Computed values

| Formula | System | Theory | Lowest Wiberg bond order from Zn to the ligand's carbonyl O | Highest Wiberg bond order from Zn to the ligand's carbonyl O | Zn–O(water) Wiberg bond order |
|---|---|---|---|---|---|
| neutral complex [Zn(C5H7O2)2(H2O)2] in water | octahedral, singlet, ligand bound by 4 carbonyl O; ligand, in any protonation state: acetylacetonate | ωB97M-V/SMD//B3LYP-D4 with no outer waters | 0.12 | 0.14 | 0.08 |